{"formula": "SiO2/Si0.5Ge0.5(001) interface with the Si0.5Ge0.5 strained to Si", "case": "Si dangling bond (backed by two Si and one Ge, a centre of the Pb family) with B in place of the Si near the interface, 0.9 Å into the Si0.5Ge0.5 from interface 1", "xc": "HSE", "remark": "one site in one model; shallow levels aren't counted", "lowest-energy charge state with the Fermi level at the Si0.5Ge0.5 valence band edge [e]": 0.00, "q(E_F = E_CBM), Si0.5Ge0.5 [e]": -1}
{"formula": "H_i near the pseudomorphic Si0.5Ge0.5/Si(001) interface", "case": "8.1 Å into the Si0.5Ge0.5 from interface 1, bonded to 1 Ge + 1 Si at charge +1, bonded to 1 Si at charge -1", "xc": "TASK", "remark": "one site in one model; shallow levels aren't counted", "lowest-energy charge state with the Fermi level at the Si0.5Ge0.5 valence band edge [e]": 1, "q(E_F = E_CBM), Si0.5Ge0.5 [e]": -1}